crystal; space group; theory; result
BiInS2 (bismuth indium sulfide); P21/m, no. 11; r2SCAN+rVV10; "bulk over shear modulus 2.12; longitudinal sound speed 3.21 km/s; transverse sound speed 1.73 km/s; mean sound speed 1.93 km/s; Debye temperature 190 K; minimum lattice thermal conductivity 0.41 W/(m K)"
CePtSb (cerium platinum antimonide); F-43m, no. 216; r2SCAN+rVV10; energy of formation -1.22 eV per atom